DFT results

r²SCAN gives the Σ9 (221)[1-10] STGB in fcc Ir (loaded along the interface normal at 0 K with lateral lattice parameters held, 76-site bicrystal, 5.4 Å narrowest in-plane repeat, 13 Å between GBs, 450 eV cutoff, strain with respect to the clean bicrystal's length) an Ir–Ir distance across the most strained bond at 0% strain of 2.74 angstrom and a radius of the largest empty sphere between nuclei at 0% strain of 2.1 angstrom.
r²SCAN predicts that an O atom (bonded to 3 Ga at 1.87 to 1.91 Å) (the lower in coupling of 2 such) in Ga2O3 in the amorphous state (pristine structure from quench run 5) (remark: such values missed their lab check; a learned potential made the glass) has a C_Q(¹⁷O) of 5.53 MHz and an electric field gradient asymmetry parameter of 0.23.
PBEsol ΔSCF on r2SCAN+rVV10 geometries predicts that a surface O atom (bonded to 2 Ta, and to Zr of the adsorbate; 1.7 Å below the adsorbate-free surface's top heavy atom) beside the adsorbed product of the step O-Zr(NMe2)3* + H2O → O-Zr(NMe2)2(OH)* + HNMe2 (earlier: Zr(NMe2)4 binds at O-H and loses NMe2 as HNMe2) on amorphous Ta2O5 with a surface OH density of 4.7 nm⁻² (adsorbed at an areal density of 0.79/nm²) (remark: its lab check passed, but had no case like this; one small patch, and a learned potential made the glass; the surface is metastable, as it has a lower form; one NMe2 had taken a further hydrogen beforehand, which the equation doesn't show; the product may have lower forms) has an O 1s core-level binding energy (CLBE, from the surface's pre-adsorption vacuum level, aligned to one measured peak) of 535.25 eV and an oxygen 1s core-electron binding energy shift (ΔCEBE) from the same level in the substrate of -0.09 eV.
r2SCAN+rVV10 gives the reaction Si-C + HCl → Si-Cl + H-C of one molecule with one Si-C bond in hydrogenated amorphous silicon carbide (SiC:H) with 42% H (modelled as Si40C44H60) (at one 1.9 Å bond picked for a low transition state, with the attacked Si bonded to 4 C, and the leaving C to 4 Si at angles of 84°, 104° and 136° to the bond, at the transition state) (remark: the glass is a bond-switching model; the highest of 2 saddles) a d(Si–C) between the attacked and leaving atoms of 2.60 angstrom, a distance of the molecule's chlorine atom from the attacked silicon atom of 2.87 angstrom, an interatomic distance between the reacting molecule's Cl and the migrating H of 2.19 angstrom and an internuclear distance r from the migrating H to the leaving-group C of 1.12 angstrom.
GGA-PBEsol predicts that an interstitial Sb atom (Sb_i) in MgO (in the lowest-energy configuration along its migration path) (remark: not checked against measurements) has a lowest of the three principal elastic dipole components, charge -1, Fermi level pinned to the VBM (positive = lattice dilation) of 45.4 eV, an intermediate principal value of the force dipole tensor (elastic dipole, positive for dilation of the crystal) in the -1 charge state, EF at the valence band top of 55.0 eV and a maximum eigenvalue of the elastic dipole tensor Pij for q = -1 and EF = E_VBM (positive = expansive) of 55.0 eV.
r2SCAN ΔSCF on HSE06 geometries gives a Si atom (bonded to 4 O at 1.59 to 1.75 Å; 2.3 Å from the defect's centre; 1.8 Å into the amorphous SiO2 from the interface) at interstitial H (charge +1; 1.4 Å into the amorphous SiO2 from the interface) in a stack of SiO2 layer on the (111) surface of silicon (remark: atoms' shifts narrowly missed their lab check; one small model of the interface; the frozen core made Si's shifts 12% too large in test molecules; includes this model's interface dipole) a Si 2p binding energy shift with respect to the average in the interior of defect-free silicon of 4.83 eV.
RPBE//rev-vdW-DF2 gives Al(CH3CH(CH2)CH3)Cl adsorbed on Al-terminated NiAl(100) (remark: the same calculation in rev-vdW-DF2 missed its lab check) an E_form using solid Al and CH4, HCl and H2 gases as references of 1.10 eV.
LAK on r2SCAN geometries predicts that a Ga atom (bonded to 5 O; 3.26 Å from the defect) at an O vacancy with one H 5.5 Å away (charge +1; as H on metal; the missing O was bonded to 1 In and 2 Ga; the metals nearest to the vacant site are Ga at 1.8 Å, Ga at 2.1 Å, In at 2.3 Å, Ga at 2.8 Å and Ga at 3.3 Å) in amorphous indium gallium zinc oxide with an atomic ratio of In:Ga:Zn = 2:3:1 (remark: such values missed their lab check; a learned potential made the glass) has a ⁷¹Ga quadrupolar coupling constant C_Q of 16.8 MHz.
LDA gives Ba-Nb co-doped m-ZrO2 (P21/c), 6.25 cat% Ba and 12.5 cat% Nb (σ = 0, single SQS configuration, Zr26Nb4Ba2O64) (remark: not checked against measurements) an energy relative to the polar o-phase (Pca2_1) of -43.5 meV per formula unit.
ωB97M-V//ωB97X-D3(BJ) gives the gas-phase ligand exchange Nb(N(CH3)2)5 + SiH2Cl2 → Nb(N(CH3)2)4Cl + SiH2ClN(CH3)2 (remark: not checked against measurements) a ΔrH(298 K) of -78.6 kJ/mol, a Gibbs free energy change for the reaction at 100 °C and 1 bar of -95.0 kJ/mol, a Gibbs free energy change for the reaction at 200 °C and 1 bar of -98.0 kJ/mol, a Gibbs free energy change for the reaction at 300 °C and 1 bar of -100.8 kJ/mol and a Gibbs free energy change for the reaction at 400 °C and 1 bar of -103.2 kJ/mol.
r²SCAN predicts that Sb substituting for Si at the coincidence interface of tetragonal MoSi2(110) with bcc Ta(110) (1 solute per 1.06 nm², 3:7 surface unit cell match, twist angle 24.7°, Ta strain 1.4% and -3.1%) (remark: this method missed its lab check; an idealized interface, with no sites tried inside the Ta; the conductor would break within itself first) has a Rice-Wang change in cleavage work per impurity atom (negative when embrittling), impurity left on the MoSi2 side of the cleaved interface of -2.19 eV and a ΔW_sep (solute on the MoSi2 fracture surface) of -0.33 J m-2.
r2SCAN ΔSCF gives a substitutional In impurity at the Hf site complexed with a substitutional F impurity at the O site (InHf–FO) in m-HfO2 (charge -2, on the O site with 3 Hf at 2.04 to 2.14 Å, atom: F with 3 Hf at 2.09 to 2.51 Å and 5 O at 2.25 to 2.54 Å, part of the defect) (remark: such values missed their lab check, which had only other elements) a F 1s XPS chemical shift vs. F on the O site (q = +1) of -2.36 eV, a F 1s BE shift due to initial-state effects, relative to the F-on-O defect at q = +1 of -2.03 eV and a F 1s XPS shift due to final-state effects (referenced to fluorine substituting for oxygen in the +1 charge state) of -0.33 eV.